Calculated properties

With PET-MAD-S 1.6 (machine-learned potential), we obtain for HgPb3S4 (P4/mmm, #123) a bulk modulus of 58 GPa.
With HSE06+D3(BJ), we obtain for C2H4N2S2 (P2_1/c, #14) (at 3 GPa) a lowest optical phonon at the zone centre (negative if imaginary) of 83.05 cm⁻¹.